Computed values

ordered PbCdS$_{0.5}$Se$_{1.5}$ (R3m, No. 160) by LDA+U => harmonic average of the effective mass of holes over crystal directions 0.649 m0